Simulation summary

compound & space group & case & theory & remark & result \\
\hline
Fe3Al2Si3 & P-1 & (10-1) face, ISPIN = 1 & DFT (r2SCAN) & - & specific surface energy 2.04 J m⁻² \\
La2MgO2Se2 & P4_2/nmc & (102) face & r2SCAN+rVV10 & - & specific surface energy 1.01 J m⁻² \\
ScMg2 & P4/nmm & - & DFT (r2SCAN) & the magnetic order is undecided & largest local moment 0.30 μB; μ0M 0.07 T; magnitude of the spin polarization at the Fermi level 27 %; energy change from FM to the most stable non-FM ordering 0.0 meV per magnetic atom \\
Ti3ZnO & Cmcm & - & DFT (r2SCAN) & - & crystal density 5.58 g/cc; formation energy ΔEcp relative to the most competing phases 0 meV atom⁻¹; crystal binding energy relative to isolated atoms 4.98 eV atom⁻¹; DOS at EF 0.62 per eV per atom \\
rock-salt lead selenide & - & - & hybrid DFT (HSE06) & - & magnetic moment 0.00 Bohr magnetons per atom \\
Sc15VRu8OsPt7 & Cm & element: V & r2SCAN, harmonic & - & r2SCAN wavenumber of the lowest Γ-point optical phonon (negative when imaginary) 80 1/cm; highest q = 0 phonon frequency from the analytic part of the r2SCAN dynamical matrix 339 1/cm; minimum r2SCAN phonon frequency at cell-doubling zone-boundary points (negative if imaginary) 46 1/cm; most negative vibrational frequency with the r2SCAN meta-GGA (0 if all frequencies are real) 0 1/cm; phonon cutoff frequency from r2SCAN 341 1/cm; r²SCAN mean phonon frequency 180 1/cm \\
NaSr2SbTe & P4/nmm & - & r2SCAN+rVV10 & - & modulus of rigidity 22 GPa; Young's modulus of elasticity 55 GPa \\
CaCdO2 & I4_1/amd & - & DFT (r2SCAN) & - & crystal density 5.74 g/cc; formation energy ΔEcp relative to the most competing phases -1 meV atom⁻¹; crystal binding energy relative to isolated atoms 4.45 eV atom⁻¹ \\